First-principles data

| formula | case | functional | remark | result |
|---|---|---|---|---|
| SiH(CH3)3* decomposition to Si(CH3)3* and H* on the (0001) face of ruthenium carrying 2.5 acetylacetonate groups per square nanometer | 1.59 nm² cell, acac: acetylacetonate | harmonic transition-state theory on r2SCAN+rVV10//rev-vdW-DF2 | the same calculation in rev-vdW-DF2 missed its lab check on clean surfaces' barriers; the barrier may be far too high, as the top wasn't joined to the reactant; no saddle, as the path falls straight to the products; may be too fast, as any rise to the separated fragments isn't counted | log₁₀ of the forward rate constant k_f (s⁻¹) at 200 °C 10.1; log₁₀ of the forward rate constant k_f (s⁻¹) at 300 °C 10.3; log₁₀ of the forward rate constant k_f (s⁻¹) at 400 °C 10.5 |
| ZnSnO3 glass | reaction Zn-O + H2 → Zn-H + H-O of one molecule with one Zn-O bond, at one 2.07 Å bond picked for a low transition state, with the attacked Zn bonded to 4 O, and the leaving O to 3 Zn and 1 Sn at angles of 97°, 111° and 125° to the bond, with the molecule beside it, before it reacts | r2SCAN+rVV10 | a learned potential made the glass; other bonds change too | Bader charge on the attacked Zn atom 1.33 e; Bader charge of the leaving oxygen -1.23 e; Bader charge of the molecule's attacking hydrogen -0.08 e; q_Bader(transferred H) 0.08 e |
| wurtzite GaN with Be on 8.33% of the cation sites and Hf on 8.33% of the cation sites | stress-free, one quasi-random Ga40Be4Hf4N48 cell, single domain | LDA | the same calculation in r2SCAN+rVV10 missed its lab check | piezoelectric modulus d33 4.1 pm/V; piezoelectric modulus d31 -2.0 pm/V; piezoelectric modulus d15 -3.3 pm/V; d33,f piezo coefficient of a clamped thin film (c-axis direction) 2.87 pm/V |
| gas-phase ligand-exchange reaction TaH3I2 + AlH3 → TaH4I + AlH2I | - | CCSD(T)//ωB97X-D3(BJ) | not checked against measurements | 298 K reaction enthalpy 54.3 kJ/mol |
| pre-reaction complex of the gas-phase ligand exchange WH2Cl3 + BH3 → WH3Cl2 + BH2Cl | multiplicity: doublet | PW6B95-D3(BJ)//ωB97X-D3(BJ) | not checked against measurements; a structure keeps a stray imaginary mode; strong spin-orbit coupling is left out | relative enthalpy ΔH at 298 K (isolated reactants taken as zero) -124.5 kJ/mol |
| formation of H2SO4 and SiH2(OH)(OSbH2) from S(O)2(OH)(OOH) and SiH2(OH)(SbH2) in aqueous solution | undissociated species, c = 1 mol/L, pure H2O as implicit solvent only | LC-ωPBE-D3(BJ)/SMD//B3LYP-D4 | checked against only a few measurements | Gibbs free energy of reaction at 25 °C -442.8 kJ/mol |
| adlayer of RuCp on Al/Ru-terminated RuAl(110) | simulation cell of 1.01 nm² in the surface plane | optB88-vdW//rev-vdW-DF2 | not checked against measurements; a forced packing, past saturation | E_f per adsorbate at 4.9 nm⁻² (average, referenced to Ru(s), CH4(g) and H2(g)) 5.96 eV |
| diamond cubic Si | gallium–gallium defect pair (Ga_Si–Ga_Si), total spin moment of 1 μB in the -1 charge state and 0 μB in the -2 charge state | DD-r2SCAN | the pair isn't bound at some charges | (2−/1−) charge transition level above the VBM 0.88 eV; (2−/1−) charge transition level below the CBM 0.27 eV |